Simulation summary

Task: estimate the PET-MAD-S 1.6 (machine-learned potential) result for Sn3STe2 (I4/mmm, no. 139) (remark: without LO-TO splitting).
Answer: top optical phonon 130 cm-1

Q: What does PET-OMat-S (machine-learned potential) give for B2 NiMn (Pm-3m, no. 221) (+2% biaxial strain in the (001) plane, other dimensions held) (remark: without LO-TO splitting)?
A: The top optical phonon is 226 cm-1.

Task: estimate the PET-OMat-S (machine-learned potential) result for TaW4 (Fmmm, no. 69) (remark: without LO-TO splitting).
Answer: top optical phonon 205 cm-1

Q: What does MACE-MPA-0 (machine-learned potential) give for Cu2InAlO4 (R-3m) (remark: without LO-TO splitting)?
A: The top optical phonon is 709 cm-1.